{"formula": "titanium diffusing along a symmetric Σ3 (111)[1-10] tilt boundary in FCC rhodium", "xc": "r2SCAN", "remark": "this method missed its lab check", "ΔE for moving the solute from its most stable bulk Rh site to the segregation site (negative = downhill) [eV]": -0.10}